First-principles data

Compound & Space group & Functional & net magnetic moment μ [Bohr magnetons per atom] \\
\hline
FeAu5Ag2 & I4/mmm & DFT (PBEsol) & 0.4 \\